Simulation summary

Task: estimate the r2SCAN result for NbPdTa (P4/nmm, No. 129).
Answer: density of states within about 0.2 eV of the Fermi energy 0.733 states/eV per atom, polarization-averaged intraband plasma energy 4.984 eV, Drude plasma frequency for light polarized in the basal plane 5.482 eV, bare c-axis plasma frequency ωp,c 3.797 eV, direction-averaged ρλ 10.10 10⁻¹⁶ Ω m² and ρ0λ within the basal plane 8.279 10⁻¹⁶ Ω m²

Task: estimate the r2SCAN result for Cu2PbSb2Sr (P-3m1, No. 164).
Answer: lowest Γ-point phonon frequency excluding acoustic modes (imaginary reported as negative) 37.15 cm^-1